A neutral Ta vacancy (next to 4 Mo, 4 Ta and 6 W) in Ta2W3Mo3 (Pmm2) (32-atom cell) was studied in HSE06, where its average DOS within approximately ±0.4 eV of the Fermi level equals 0.451 states/eV per atom.